Calculated properties

Mo2GeSi(11-20) surface (P-6m2) / DFT-r2SCAN / electron work function 4.67 eV